Simulation summary

According to r²SCAN+rVV10, BCl₃ on Si₀.₅Ge₀.₅(100)-(2×1):H, one H on every dimer atom (coverage 0.82 per nm², intact) (remark: one random arrangement of the alloy) has a min. nonbonded d(B···H), B in adsorbate, H in surface of 2.57 Å and a largest change in B–Cl bond distance upon adsorption of 0.005 Å.